{"compound": "C7Cl5N", "space_group": "Pc", "method": "r2SCAN+D3(BJ)", "electron effective mass [m_e]": 2.63}
{"compound": "ordered Zr1.5Ti0.5Ta3Si4", "space_group": "P1, No. 1", "method": "DFT (r2SCAN)", "E_form [eV per atom]": -0.82}
{"compound": "AgCuHgGeTe4", "space_group": "I-4, No. 82", "system": "+1.6% uniaxial deformation along [110], cell otherwise fixed", "method": "PET-OMAD-S (machine-learned potential)", "ΔE vs. the undeformed cell [meV atom⁻¹]": 1.674, "uniaxial stress (+ tensile, − compressive) [GPa]": 1.130}
{"compound": "NiCo4Pd", "space_group": "P3m1, No. 156", "method": "EAM (force field)", "mean atomic volume [Å³/atom]": 11.8}
{"compound": "RuTi4Al5", "space_group": "P4/mmm, No. 123", "method": "PET-MAD-S 1.6 (machine-learned potential)", "C44 [GPa]": 102.0, "Voigt-Reuss-Hill Poisson ratio ν_VRH": 0.246, "aggregate compressional wave velocity V_P [km/s]": 6.930, "polycrystalline shear wave velocity [km/s]": 4.021, "θ_D from the mean sound velocity [K]": 530.7}
{"compound": "ordered TaSe0.25S2.75", "space_group": "Pm, No. 6", "system": "(010)-plane biaxial strain: +2%", "method": "rev-vdW-DF2", "mean atomic volume [Å³/atom]": 19.5}
{"compound": "CaZn2O3", "space_group": "Immm, No. 71", "system": "pressure: 20 GPa", "method": "DFT (PBEsol)", "mean atomic volume [Å³/atom]": 10.2}
{"compound": "CsCaSbCl6", "space_group": "P312", "method": "DFT (r2SCAN)", "electron effective mass [m_e]": 1.33}
{"compound": "Cs2SeO3", "space_group": "P321, No. 150", "method": "evGW@r2SCAN", "calculated direct gap E_g,dir [eV]": 7.284}
{"compound": "AuAg4CuSn4", "space_group": "Pm, No. 6", "system": "pressure: 4 GPa", "method": "DFT (PBEsol)", "cell parameter a [angstrom]": 5.814, "lattice constant b [angstrom]": 4.562, "unit-cell edge length c [angstrom]": 7.507, "D_calc [g cm⁻³]": 9.797, "average nearest-neighbor distance [angstrom]": 2.727, "minimum first-shell distance around Sn [angstrom]": 2.642}
{"compound": "ZnAl2GeO6", "space_group": "P-3m1", "method": "r2SCAN+D3(BJ)", "cell parameter a [angstrom]": 2.964, "unit-cell edge length c [angstrom]": 13.74, "D_calc [g cm⁻³]": 4.576, "average nearest-neighbor distance [angstrom]": 1.829}
{"compound": "MnCuS2", "space_group": "R-3m, No. 166", "method": "DFT (PBEsol)", "mean atomic volume [Å³/atom]": 15.7}
{"compound": "Rh6PdCu", "space_group": "C2/m", "system": "-0.75% biaxial strain in the (001) plane", "method": "PET-OMat-S (machine-learned potential)", "ΔE vs. the undeformed cell [meV atom⁻¹]": 1.856, "half-trace of the in-plane stress tensor (compression negative) [GPa]": -2.854}
{"compound": "PtTaNbTe6", "space_group": "Cm", "system": "-1.5% biaxial strain in the (001) plane", "method": "hybrid DFT (HSE06)", "calculated energy gap [eV]": 0.00}
{"compound": "RbLuTe2", "space_group": "P63/mmc, No. 194", "method": "DFT (PBEsol)", "θ_D from the mean sound velocity [K]": 175.8}
{"compound": "InPS2", "space_group": "R-3m", "method": "MACE-MPA-0 (machine-learned potential)", "remark": "without LO-TO splitting", "maximum zone-center phonon frequency (no LO-TO splitting) [cm-1]": 279}